First-principles data

Pb2InO3F (space group P4/nmm) was studied in r²SCAN, where its lowest optical phonon at the zone centre (negative if imaginary) equals -134.4 cm⁻¹.
Within GGA-PBEsol, Sn2GaMn6Si3 (space group #65) is found to have a lattice constant a of 3.953 Å, a lattice constant b of 11.88 Å, a lattice constant c of 6.585 Å, a density of 7.745 g/cm³, a mean distance to the nearest neighbour of 2.481 Å and a shortest distance from Mn to its first shell of neighbours of 2.398 Å.
Within rVV10, CuGeAsS (space group R3m) (on the lattice of CuGeAsSe) is found to have a density of states within about 0.2 eV of the Fermi level of 0.110 states/eV per atom.
Within TM, SiPt (space group Pm-3m) is found to have a calculated band gap of 0.00 eV. Measurements on SiPt (phase not stated) find a band gap of 0 eV (metallic, no gap).
W2ZrTa3C3 (space group #156) was studied in HISS, where its volume equals 13.6 Å³ per atom.
Within r²SCAN, LuYLi6As4 (space group #12) (biaxially strained by +2% in the (100) plane) is found to have an energy relative to the unstrained cell of 6.315 meV/atom and a mean in-plane stress, positive in tension of 2.850 GPa.
Within r²SCAN, RhSc6P2 (space group #189) is found to have a density of states within about 0.2 eV of the Fermi level of 1.262 states/eV per atom.
Rb2TeO3 (space group #150) (biaxially strained by -1.5% in the (0001) plane) was studied in HSE, where its strain normal to the (0001) plane equals 1.010 %.